We ran r2SCAN meta-GGA on Pd segregated at the Σ5 (310)[001] symmetric tilt grain boundary in fcc Cu (substituting for Cu 2.7 Å from the boundary plane, one solute atom per 0.81 nm²) (remark: this method missed its lab check) and found that its solute segregation energy, referenced to a substitutional site in bulk Cu (negative values favour segregation) is 0.03 eV. When F at the Cu(111)/β-Si₃N₄(0001) coincidence interface (one solute atom per 0.50 nm², matched at 9:1 surface cells, rotated by 0°, Si3N4 strained by -0.3% and -0.3%) is calculated with r2SCAN meta-GGA (remark: not checked against measurements; an idealized interface, with no sites tried inside the Si3N4), the segregation energy at the most stable site, relative to a substitutional site in bulk Cu (negative = favorable segregation) is -2.69 eV. We ran r2SCAN meta-GGA on Zn at the coincidence interface of Cu(111) with N-terminated WC-type TaN(0001) (substituting for Cu 2.9 Å from the interface plane, one solute atom per 0.66 nm², matched at 4:3 surface cells, rotated by 30°, TaN strained by -0.6% and -0.6%) (remark: not checked against measurements; an idealized interface, with no sites tried inside the TaN) and found that its solute segregation energy, referenced to a substitutional site in bulk Cu (negative values favour segregation) is 0.00 eV. We ran r2SCAN meta-GGA on Si at the Cu/TiN coincidence phase boundary with (111) planes facing each other and Ti-terminated TiN (most stable interstitial site, one solute atom per 0.66 nm², matched at 4:3 surface cells, rotated by 30°, TiN strained by -2.4% and -2.4%) (remark: not checked against measurements; an idealized interface, with no sites tried inside the TiN) and found that its solute segregation energy, referenced to a substitutional site in bulk Cu (negative values favour segregation) is 0.24 eV. We ran DFT (PBEsol) on Ag at the coincidence-site interface formed by Cu(111) and 3C-SiC(1̄1̄1̄) with C termination (one solute atom per 0.72 nm², matched at 13:9 surface cells, rotated by 13.9°, SiC strained by -1.4% and -1.4%) (remark: not checked against measurements; an idealized interface, with no sites tried inside the SiC) and found that its segregation energy at the most stable site, relative to a substitutional site in bulk Cu (negative = favorable segregation) is -0.04 eV.